Computed values

Formula, Symmetry, System, Method, Remark, Surface formation energy [J m-2]
YCu4P2, "P42/mnm, #136", "(001) face, 5.6 Å film", DFT-HSE06, doubtful: it includes the strain energy of another functional's geometry, 1.3
TaSiP, "P4/nmm, #129", "(100) face, 8.5 Å film", HISS, doubtful: it includes the strain energy of another functional's geometry, 2.4
YBiSe, "P4/nmm, #129", "(100) face, 10.6 Å film", DFT-PBEsol, -, 0.6
Au5Ag2Cu, "I4/mmm, #139", "(100) face, 10.0 Å film", EAM (force field), -, 1.1
In2AlPAs2, I-4m2, "(100) surface, 8.3 Å film", TPSS, doubtful: it includes the strain energy of another functional's geometry, 0.6
PtAu5Cu6, Immm, "(001) surface, 11.8 Å film", PET-OMat-S (machine-learned potential), -, 1.2
dilead trioxide (Pb2O3), "P21/c, #14", "(001) face, 10.8 Å film", DFT-HSE06, -, 0.6
Hf4GeC2P, "P-6m2, #187", "(11-20) face, 6.6 Å film", PET-OMat-S (machine-learned potential), -, 2.1
β-niobium hemicarbide, -, "(10-10) face, 6.2 Å film", SevenNet-0 (machine-learned potential), -, 2.4
Sr2ScO3F, "P4/nmm, #129", "(100) face, 8.0 Å film", r²SCAN+D3(BJ)-ATM, doubtful: it includes the strain energy of another functional's geometry, 1.0
V4CrMn, "P4/mmm, #123", "(110) face, 6.1 Å film", r²SCAN+rVV10, -, 3.5
RhAl3, P63/mmc, "(11-20) surface, 6.4 Å film", DFT-HSE06, doubtful: it includes the strain energy of another functional's geometry, 1.4